Simulation summary

r2SCAN+D4 predicts that TiNb2Br7 [I4/mmm] has a mass per unit volume of 4.65 g/cm3 and an E_hull (compound itself excluded from the hull) of 55 meV per atom.

DFT-r2SCAN predicts that tetragonal BaMg4GeAs2 [P4/mmm, No. 123] has a volume per atom of 24 Å^3/atom.

DFT-PBEsol gives monoclinic CaTi2O5 [C2/m, No. 12] a calculated lowest direct bandgap of 2.79 eV.

DFT-PBE predicts that rhombohedral TiCo4P [R3m, No. 160] has a total magnetic moment per atom of 0.5 Bohr magnetons per atom.

r2SCAN+rVV10 gives tetragonal Cs2LiBr3 [I-4m2, No. 119] a mass per unit volume of 4.19 g/cm3, an E_hull (compound itself excluded from the hull) of 15 meV per atom and a cohesive energy per atom of 3.21 eV per atom.

DFT-HSE06 gives MgIO4(IO3) [C2] a calculated lowest direct bandgap of 2.47 eV.

DFT-r2SCAN predicts that hexagonal Hf3B4C [P63/mmc, No. 194] has a mass per unit volume of 11.63 g/cm3, an E_hull (compound itself excluded from the hull) of 30 meV per atom, a cohesive energy per atom of 7.48 eV per atom and a N(EF) of 0.10 per eV per atom.

DFT-HSE06 gives monoclinic TlFe2Se2 [C2/m, No. 12] a calculated lowest direct bandgap of 1.33 eV.

DFT-r2SCAN gives cubic Sc3SnB [Pm-3m, No. 221] a total magnetic moment per atom of 0.0 Bohr magnetons per atom.

DFT-PBE predicts that hexagonal mercury selenide [P63/mmc, No. 194] has a ΔHf of 0.0 eV per atom. As measured, HgSe (sphalerite, F-43m) has a formation enthalpy of -58.6 kJ/mol.

DFT-r2SCAN gives β-Ti3Au [Pm-3n] a ΔHf of -0.4 eV per atom.

DFT-r2SCAN gives orthorhombic LiYZrO4 [Pca21, No. 29] a volume per atom of 13 Å^3/atom.

DFT-r2SCAN predicts that K3CuO2 [P42/mnm] has a volume per atom of 21 Å^3/atom.

DFT-r2SCAN predicts that hexagonal Zr2PbC [P63/mmc, No. 194] has a calculated energy band gap of 0.0 eV.

DFT-HSE06 predicts that tetragonal Na2LiYBi2 [P-4m2, No. 115] has a calculated lowest direct bandgap of 1.94 eV and a calculated band gap including spin-orbit coupling of 1.28 eV.

DFT-r2SCAN predicts that rhombohedral Sr5Ca2Al7 [R-3m, No. 166] has a ΔHf of -0.2 eV per atom.